compound; space group; system; theory; remark; result
ZnInGaO4; R3m; Bi on Zn's site, with the pure elements as reservoirs; r2SCAN with HSE06 band edges; not checked against measurements; "formation energy with Fermi level in mid gap 1.22 eV; most stable charge with Fermi level in mid gap 1 e"
amorphous SiO₂ film surface with an areal OH density of 4.1/nm²; -; reaction O-H* + Mo(NtBu)2(NMe2)2 → O-Mo(NtBu)(NHtBu)(NMe2)2* (Mo(NtBu)2(NMe2)2 = bis(tert-butylimido)bis(dimethylamido)molybdenum), 1.45 nm² cell, gas at 10 Pa; transition-state theory on HSE06-D3(BJ)//r2SCAN+rVV10; "r2SCAN+rVV10 missed its lab check on sticking probabilities; a lower path may exist; one patch of a glass that a learned potential made; the adsorbed and transition states count from slightly different forms of the surface; the product can fall back, so it assumes a further step that takes 1 s; the reference surface relaxed to a lower form; the slab has a lower form; with estimated vibrations"; "log10 of the net rate per site in s⁻¹, ignoring competing reactions (150 °C) -2.0; log10 of the net rate per site in s⁻¹, ignoring competing reactions (250 °C) -5.7; log10 of the net rate per site in s⁻¹, ignoring competing reactions (350 °C) -8.1; log10 of the net rate per site in s⁻¹, ignoring competing reactions (450 °C) -9.9"
clean (001) face of HfO₂ in the monoclinic phase; -; "O atom (in ClMoO2; bonded to Mo, and to Hf of the surface) of reacted MoO2Cl2 (split into ClMoO2 (on Hf and O) and Cl (on Hf)), coverage 0.95 per nm²"; PBEsol ΔSCF on r2SCAN+rVV10 geometries; "not checked against measurements; the surface is metastable, as it has a lower form; other products may be lower"; core-level O 1s binding-energy shift (relative to O bonded to Mo in gaseous MoO2Cl2) -2.07 eV